Computed values

1. alpha-germanium(II) telluride [R3m], external pressure of 0.5 GPa: PBE0 calculated Eg^dir 1.622 eV
2. NaAg₄Br₅ [I4/mmm]: HSE06 calculated Eg^dir 3.543 eV
3. Al₄NP₃ [R3m]: r2SCAN-L calculated Eg^dir 0.760 eV
4. K₂CdSnS₄ [C2], +1.6% [010] uniaxial strain, lateral dimensions fixed: RS-DDH calculated Eg^dir 3.578 eV
5. Sr4N2Se [Cmcm], on the lattice of Ca4N2Se: HSE06 calculated Eg^dir 1.550 eV
6. RbNaZn₂As₂ [P-3m1]: HSE06 calculated Eg^dir 1.081 eV
7. YScIn2N4 [C2/m], +2.4% biaxial strain in the (001) plane, other dimensions held: DD-PBE0 calculated Eg^dir 2.553 eV
8. CaAl2As2 [R-3m]: r2SCAN0 calculated Eg^dir 2.477 eV
9. LiGaSeS [I2₁2₁2₁], -1.5% biaxial strain parallel to (001): HSE06 calculated Eg^dir 3.703 eV, E(ε) − E(0) 1.446 meV atom⁻¹, mean biaxial stress (tension positive) -0.726 GPa
10. PbBrI [R-3m]: HISS calculated Eg^dir 3.179 eV
11. CsRb₃S₂ [P-4m2], lattice parameters set to CsRb₃Se₂ values: LDA calculated Eg^dir 1.543 eV
12. Pb3Zr2HfO9 [P3m1]: HSE06 calculated Eg^dir 4.198 eV
13. HgZn₂Te₃ [Imm2]: HSE06 calculated Eg^dir 1.283 eV
14. Cd5HgSe4Te2 [P3m1], +4.5% uniaxial strain along [11-20]: HSE06 calculated Eg^dir 0.453 eV, E(ε) − E(0) 7.909 meV atom⁻¹, longitudinal stress in uniaxial tension (+) or compression (−) 1.796 GPa
15. Cs₃NaMoWO₈ [P3m1], -1% biaxial strain parallel to (0001): RS-DDH calculated Eg^dir 7.921 eV
16. caesium tellurite (Cs₂TeO₃) [P321]: HSE06 calculated Eg^dir 4.891 eV